{"formula": "diffusion of the O vacancy along the Σ3 (112)[1-10] symmetric tilt grain boundary in rock-salt MgO", "case": "with charge +2", "xc": "GGA-PBEsol", "remark": "the same calculation in r2SCAN missed its lab check; no finite-size charge correction", "migration barrier (along [1-10]) [eV]": 1.37, "migration barrier (along [11-1]) [eV]": 1.39, "migration barrier in the easiest direction minus the bulk's [eV]": -0.71}
{"formula": "ZrC", "sg": "Fm-3m", "case": "Mo migration by the interstitial mechanism", "xc": "optB86b-vdW on r2SCAN geometries", "remark": "not checked against measurements", "migration barrier (in all three dimensions) [eV]": 0.71, "solution energy at the highest saddle (against bulk Mo) [eV]": 9.32}
{"formula": "rutile GeO2", "sg": "P42/mnm, No. 136", "case": "vacancy-mediated Hf diffusion on the Ge sublattice, path: the lowest for long-range travel along one line, charge -4", "xc": "HSE06 hybrid DFT", "remark": "not checked against measurements", "migration barrier [eV]": 3.37}
{"formula": "Ta4N5", "sg": "I4/m", "case": "Be migration by the interstitial mechanism", "xc": "RPBE on r2SCAN geometries", "remark": "not checked against measurements; a lower path may be missing", "migration barrier (along [001]) [eV]": 4.40, "upper bound on the migration barrier (in all three dimensions) [eV]": 4.40, "solution energy at the highest saddle (against bulk Be) [eV]": 5.38}
{"formula": "RhSi", "sg": "Pnma, No. 62", "case": "vacancy-mediated migration of Ga, at a Si lattice site with a paired Si vacancy, cell axes ordered b < a < c", "xc": "r2SCAN meta-GGA", "remark": "not checked against measurements; activation energies built on it missed their lab check", "migration barrier (along [010]) [eV]": 0.92, "upper bound on the migration barrier (in all three dimensions) [eV]": 1.87, "top of the highest hop in which the guest moves (above the lowest guest-vacancy pair) [eV]": 0.88}
{"formula": "zinc-blende SiC", "case": "Mo hopping between interstitial positions, path: the lowest for long-range travel, charge 0", "xc": "GGA-PBEsol", "remark": "not checked against measurements", "migration barrier [eV]": 2.15, "migration volume (positive if pressure raises the barrier) [Å³]": 0.5, "slope of the migration barrier with tensile biaxial strain in the (001) plane (minimum over orientations) [meV/%]": -12, "slope of the migration barrier with tensile biaxial strain in the (001) plane (maximum over orientations) [meV/%]": -5, "slope of the migration barrier with tensile strain under uniaxial stress along [110] (minimum over orientations) [meV/%]": -58, "slope of the migration barrier with tensile strain under uniaxial stress along [110] (maximum over orientations) [meV/%]": 45}
{"formula": "ZrB2", "sg": "P6/mmm, No. 191", "case": "vacancy-mediated migration of Au, substituting for Zr, as a complex with a vacant Zr site", "xc": "PBEsol on r2SCAN geometries", "remark": "not checked against measurements; activation energies built on it missed their lab check", "migration barrier (within the (001) plane) [eV]": 4.86, "upper bound on the migration barrier (in all three dimensions) [eV]": 8.45, "top of the highest hop in which the guest moves (above the lowest guest-vacancy pair) [eV]": 4.86}
{"formula": "TiSi2", "sg": "Cmcm, No. 63", "case": "vacancy-mediated migration of Mg, substituting for Si, with an Si vacancy partner, cell setting a < c < b", "xc": "optB86b-vdW on r2SCAN geometries", "remark": "not checked against measurements; activation energies built on it missed their lab check", "migration barrier (along [100]) [eV]": 0.62, "upper bound on the migration barrier (within the (010) plane) [eV]": 0.66, "upper bound on the migration barrier (in all three dimensions) [eV]": 1.98, "top of the highest hop in which the guest moves (above the lowest guest-vacancy pair) [eV]": 0.04}
{"formula": "Ta2C", "sg": "P-3m1, No. 164", "case": "Ga hopping between interstitial positions", "xc": "PBEsol on r2SCAN geometries", "remark": "not checked against measurements", "migration barrier (within the (001) plane) [eV]": 3.66, "upper bound on the migration barrier (in all three dimensions) [eV]": 4.14, "solution energy at the highest saddle (against bulk Ga) [eV]": 8.15}
{"formula": "NbN", "sg": "P-6m2, No. 187", "case": "vacancy-mediated migration of Zn, substituting for N, as a complex with a vacant N site", "xc": "r2SCAN meta-GGA", "remark": "not checked against measurements; activation energies built on it missed their lab check", "migration barrier (within the (001) plane) [eV]": 3.10, "upper bound on the migration barrier (in all three dimensions) [eV]": 5.37, "top of the highest hop in which the guest moves (above the lowest guest-vacancy pair) [eV]": 0.81}
{"formula": "BN", "sg": "F-43m, No. 216", "case": "vacancy-mediated Hf diffusion on the B sublattice, path: the lowest for long-range travel, charge -2", "xc": "HSE06 hybrid DFT", "remark": "not checked against measurements", "migration barrier [eV]": 5.22, "migration volume (positive if pressure raises the barrier) [Å³]": 1.0, "slope of the migration barrier with tensile biaxial strain in the (001) plane (minimum over orientations) [meV/%]": -159, "slope of the migration barrier with tensile biaxial strain in the (001) plane (maximum over orientations) [meV/%]": 188, "slope of the migration barrier with tensile strain under uniaxial stress along [110] (minimum over orientations) [meV/%]": -236, "slope of the migration barrier with tensile strain under uniaxial stress along [110] (maximum over orientations) [meV/%]": 225}
{"formula": "diffusion of the interstitial H in bulk tetragonal WSi2", "xc": "r2SCAN meta-GGA", "remark": "this method missed its lab check", "migration barrier [eV]": 0.31}
{"formula": "V2N", "sg": "P-31m, No. 162", "case": "vacancy-mediated migration of Pd, V-site substitutional–vacancy pair, vacancy also on the V site", "xc": "optB86b-vdW on r2SCAN geometries", "remark": "not checked against measurements; activation energies built on it missed their lab check", "migration barrier (in all three dimensions) [eV]": 2.68, "top of the highest hop in which the guest moves (above the lowest guest-vacancy pair) [eV]": 0.90}
{"formula": "MoC", "sg": "P-6m2, No. 187", "case": "vacancy-mediated migration of Zn, substituting for Mo, as a complex with a vacant Mo site", "xc": "RPBE on r2SCAN geometries", "remark": "not checked against measurements; activation energies built on it missed their lab check", "migration barrier (within the (001) plane) [eV]": 2.72, "upper bound on the migration barrier (in all three dimensions) [eV]": 3.47, "top of the highest hop in which the guest moves (above the lowest guest-vacancy pair) [eV]": 1.27}
{"formula": "Re", "sg": "P63/mmc", "case": "Sc migration by the vacancy mechanism, on Re's site, paired with a vacancy of Re", "xc": "PBEsol on r2SCAN geometries", "remark": "not checked against measurements", "migration barrier (within the (001) plane) [eV]": 1.74, "upper bound on the migration barrier (in all three dimensions) [eV]": 1.86, "top of the highest hop in which the guest moves (above the lowest guest-vacancy pair) [eV]": 0.11, "solute-vacancy binding energy (positive if they attract) [eV]": 0.55}
{"formula": "NbC", "sg": "Fm-3m, No. 225", "case": "vacancy-mediated migration of Re, substituting for Nb, as a complex with a vacant Nb site", "xc": "optB86b-vdW on r2SCAN geometries", "remark": "not checked against measurements; activation energies built on it missed their lab check", "migration barrier (in all three dimensions) [eV]": 4.59, "top of the highest hop in which the guest moves (above the lowest guest-vacancy pair) [eV]": 3.83}
{"formula": "IrSi", "sg": "Pnma, No. 62", "case": "vacancy-mediated migration of Ca, at a Si lattice site with a paired Si vacancy, cell axes ordered b < a < c", "xc": "r2SCAN meta-GGA", "remark": "not checked against measurements; the whole cell distorts, so it may depend on the cell's size; an upper bound; activation energies built on it missed their lab check", "migration barrier (along [010]) [eV]": 2.14, "upper bound on the migration barrier (within the (100) plane) [eV]": 2.74, "upper bound on the migration barrier (in all three dimensions) [eV]": 2.76, "top of the highest hop in which the guest moves (above the lowest guest-vacancy pair) [eV]": 0.83}
{"formula": "Mo3Si", "sg": "Pm-3n, No. 223", "case": "vacancy-mediated migration of Ge, substituting for Mo, as a complex with a vacant Mo site", "xc": "optB86b-vdW on r2SCAN geometries", "remark": "not checked against measurements; an upper bound; activation energies built on it missed their lab check", "migration barrier (in all three dimensions) [eV]": 2.13, "top of the highest hop in which the guest moves (above the lowest guest-vacancy pair) [eV]": 0.73}
{"formula": "wurtzite BeO", "sg": "P63mc, No. 186", "case": "Ge hopping between interstitial positions, path: the lowest for long-range travel within one plane, charge 0", "xc": "r2SCAN meta-GGA", "remark": "not checked against measurements", "migration barrier [eV]": 0.83}
{"formula": "diffusion of the pair of substitutional Mo and a vacancy on Si sites along the (011) twin boundary in MnP-type NiSi", "xc": "r2SCAN meta-GGA", "remark": "not checked against measurements; a path might leave an antisite behind", "migration barrier (along [100]) [eV]": 1.65, "migration barrier (along [01-1]) [eV]": 1.61, "migration barrier in the easiest direction minus the bulk's [eV]": 0.29, "migration barrier in the easiest direction minus the bulk's, plus the segregation energy [eV]": -0.34}
{"formula": "NbAl3", "sg": "I4/mmm, No. 139", "case": "vacancy-mediated migration of Pd, substituting for Al, as a complex with a vacant Al site", "xc": "RPBE on r2SCAN geometries", "remark": "not checked against measurements; activation energies built on it missed their lab check", "migration barrier (within the (001) plane) [eV]": 1.81, "upper bound on the migration barrier (in all three dimensions) [eV]": 1.89, "top of the highest hop in which the guest moves (above the lowest guest-vacancy pair) [eV]": 1.81}
{"formula": "diffusion of the B interstitial or interstitialcy along the Σ5 (310)[001] symmetric tilt grain boundary in diamond-cubic Si", "case": "with charge +1", "xc": "DD-PBE0", "remark": "not checked against measurements; no finite-size charge correction", "migration barrier (along [001]) [eV]": 0.81, "migration barrier (along [1-30]) [eV]": 0.75, "migration barrier in the easiest direction minus the bulk's [eV]": -0.07}
{"formula": "GaAs", "case": "Ar hopping between interstitial positions, path: the lowest for long-range travel, charge 0", "xc": "GGA-PBEsol", "migration barrier [eV]": 0.94}
{"formula": "NbSi2", "sg": "P6222, No. 180", "case": "Si vacancy migration, native-atom diffusion, not impurity diffusion", "xc": "r2SCAN meta-GGA", "remark": "not checked against measurements; activation energies built on it missed their lab check", "migration barrier (within the (001) plane) [eV]": 0.65, "upper bound on the migration barrier (in all three dimensions) [eV]": 0.86}
{"formula": "diffusion of the interstitial C along the coincidence interface of RuAl(110) with Ti(0001)", "case": "10:18 coincidence cell, rotation angle 5.3°, Ti strained by -2.2% and -4.2%", "xc": "r2SCAN meta-GGA", "remark": "this method missed its lab check; an idealized interface; the defect probably lies lower away from the interface", "migration barrier (along [001]) [eV]": 1.28, "migration barrier (along [1-10]) [eV]": 1.28, "migration barrier in the easiest direction minus the bulk's [eV]": -0.43, "migration barrier in the easiest direction minus the bulk's, plus the segregation energy [eV]": -2.02}
{"formula": "MoN", "sg": "Pnma", "case": "Re migration by the vacancy mechanism, on Mo's site, paired with a vacancy of Mo, axes b < c < a", "xc": "PBEsol on r2SCAN geometries", "remark": "not checked against measurements; the perfect host can distort, which makes this less sure; activation energies built on it missed their lab check", "migration barrier (along [100]) [eV]": 3.16, "upper bound on the migration barrier (in all three dimensions) [eV]": 3.40, "top of the highest hop in which the guest moves (above the lowest guest-vacancy pair) [eV]": 2.51}
{"formula": "Σ3 (112)[1-10] symmetric tilt grain-boundary diffusion of interstitial F in CsCl-type NiAl", "xc": "GGA-PBEsol", "remark": "not checked against measurements", "migration barrier (along [1-10]) [eV]": 0.76, "migration barrier (along [11-1]) [eV]": 0.84, "migration barrier in the easiest direction minus the bulk's [eV]": 0.52, "migration barrier in the easiest direction minus the bulk's, plus the segregation energy [eV]": -0.29}
{"formula": "Ti2CN", "sg": "I41/amd, No. 141", "case": "Os hopping between interstitial positions, chemically ordered alloy", "xc": "r2SCAN meta-GGA", "remark": "not checked against measurements", "migration barrier (along [100]) [eV]": 0.96, "migration barrier (in all three dimensions) [eV]": 1.32, "solution energy at the highest saddle (against bulk Os) [eV]": 11.04}
{"formula": "TiC", "sg": "Fm-3m, No. 225", "case": "vacancy-mediated migration of Be, substituting for C, as a complex with a vacant C site", "xc": "optB86b-vdW on r2SCAN geometries", "remark": "not checked against measurements; activation energies built on it missed their lab check", "migration barrier (in all three dimensions) [eV]": 2.07, "top of the highest hop in which the guest moves (above the lowest guest-vacancy pair) [eV]": 0.95}
{"formula": "diffusion of the interstitial C along the coincidence interface of tetragonal MoSi2(110) with β-Si3N4(0001)", "case": "near-coincidence 3:1 cell, rotated through 29.9°, Si3N4 layer under 3.1% and 2.8% in-plane strain", "xc": "GGA-PBEsol", "remark": "the same calculation in r2SCAN missed its lab check; an idealized interface", "migration barrier (along [-111]) [eV]": 2.80, "migration barrier (in the plane, perpendicular to [-111]) [eV]": 2.76, "migration barrier in the easiest direction minus the bulk's [eV]": 2.36, "migration barrier in the easiest direction minus the bulk's, plus the segregation energy [eV]": -1.99}
{"formula": "TaB2", "sg": "P6/mmm, No. 191", "case": "vacancy-mediated migration of Sn, substituting for Ta, as a complex with a vacant Ta site", "xc": "RPBE on r2SCAN geometries", "remark": "not checked against measurements; activation energies built on it missed their lab check", "migration barrier (within the (001) plane) [eV]": 4.87, "upper bound on the migration barrier (in all three dimensions) [eV]": 7.42, "top of the highest hop in which the guest moves (above the lowest guest-vacancy pair) [eV]": 1.05}
{"formula": "Ta2AlC", "sg": "P63/mmc, No. 194", "case": "vacancy-mediated migration of Pd, substituting for Al, as a complex with a vacant Al site", "xc": "RPBE on r2SCAN geometries", "remark": "not checked against measurements; activation energies built on it missed their lab check", "migration barrier (within the (001) plane) [eV]": 0.66, "top of the highest hop in which the guest moves (above the lowest guest-vacancy pair) [eV]": 0.66}